First-principles data

crystal  symmetry  case  functional  remark  result
monoclinic HfO2  P21/c  Nb on Hf's site next to interstitial F, in its lowest form at each charge  hybrid DFT (HSE06)  the supercell may bias an open shell's anisotropy; not checked against measurements  change in charged-state formation energy at E$_{F}$ = VBM, q = +1, hydrostatic ΔV/V = -1.5% -71 meV; change in charged-state formation energy at E$_{F}$ = VBM, q = +1, hydrostatic ΔV/V = +1.5% 50 meV; change in defect formation energy at -2% biaxial strain in the (001) plane for charge state +1, with the Fermi level at the VBM -145 meV; change in defect formation energy at +2% biaxial strain in the (001) plane for charge state +1, with the Fermi level at the VBM 46 meV; change in defect formation energy at -1% strain under uniaxial stress along [100], charge state +1, Fermi level at the VBM -84 meV; change in defect formation energy at +1% strain under uniaxial stress along [100], charge state +1, Fermi level at the VBM 77 meV
4H-SiC  P63mc  As on Si's site next to vanadium (V, which isn't a vacancy) on Si's site, in its lowest form at each charge  hybrid DFT (HSE06)  not checked against measurements  change in charged-state formation energy at E$_{F}$ = VBM, q = +1, hydrostatic ΔV/V = -1.5% 122 meV; change in charged-state formation energy at E$_{F}$ = VBM, q = +1, hydrostatic ΔV/V = +1.5% -119 meV; change in defect formation energy at -2% biaxial strain in the (001) plane for charge state +1, with the Fermi level at the VBM 414 meV; change in defect formation energy at +2% biaxial strain in the (001) plane for charge state +1, with the Fermi level at the VBM -260 meV; ΔE$_{form}$ (-1% strain, uniaxial stress ∥ [100], q = +1, E$_{F}$ at VBM, most stable orientation) 122 meV; ΔE$_{form}$ (+1% strain, uniaxial stress ∥ [100], q = +1, E$_{F}$ at VBM, most stable orientation) -47 meV
wurtzite GaN  P6$_{3}$mc  Mg$_{\mathrm{Ga}}$–Sn$_{\mathrm{Ga}}$ center, ground-state configuration in each charge state  hybrid DFT (HSE06)  not checked against measurements  change in defect formation energy at -1.5% volumetric strain under hydrostatic deformation, charge state 0 168 meV; change in defect formation energy at +1.5% volumetric strain under hydrostatic deformation, charge state 0 -164 meV; formation enthalpy change of the defect in charge state 0 with -2% equibiaxial strain in the (001) plane 383 meV; formation enthalpy change of the defect in charge state 0 with +2% equibiaxial strain in the (001) plane -388 meV; change in defect formation energy at -1% strain under uniaxial stress along [100] for charge state 0, most favorable orientation 64 meV; change in defect formation energy at +1% strain under uniaxial stress along [100] for charge state 0, most favorable orientation -67 meV